crystal  case  functional  remark  initial-state ΔBE(O 1s) vs. the O mean in the defect-free film [eV]  defect-induced initial-state shift in the O 1s binding energy of the same atom [eV]
amorphous InGaZnO4 of low density (5.53 g/cm³)  O atom (bonded to 2 In and 1 Zn; 3.56 Å from the defect) at interstitial H (charge -1; as a hydroxyl; nearest metals Ga at 2.4 Å, Ga at 2.5 Å, Zn at 2.5 Å, Zn at 2.7 Å and In at 2.9 Å)  DFT-r2SCAN  not checked against measurements; a learned potential made the glass; metals trap two of the electrons, and in HSE06 such forms are almost never as stable as charge +1; includes a lasting rearrangement of the glass; without the cell's charged background, about 0.2 eV higher per unit of positive charge; with the core hole its sign may differ  0.02  0.15